First-principles data

With rev-vdW-DF2, we obtain for Bi substituting for Cd (4-fold site) in NaCd4As3 in R-3m (1 in 16) a density of states within about 0.4 eV of the Fermi level of 0.160 states/eV per atom.
Calculations on the (100) face of CoCr₅ in Cmmm, orthorhombic (d_slab = 5.9 Å) with r2SCAN (remark: doubtful) yield a net moment of 0.60 μB/atom.
With EAM (force field), we obtain for the (001) face of MoTa₃ in P4/nmm, tetragonal (d_slab = 13.0 Å) a surface energy of 2.72 J/m2.
Calculations on a Bi-on-Te substitution (Bi_Te) (site 3 of 3) in Ag₂BaSiSTe₃ in P1, triclinic (16.7% Bi-doped) with r2SCAN yield a lattice constant a of 6.559 Å, a lattice constant b of 6.877 Å, a lattice constant c of 7.070 Å, a mean distance from the doped site to its 3 nearest neighbours of 2.821 Å and a change in volume per atom of 0.436 %.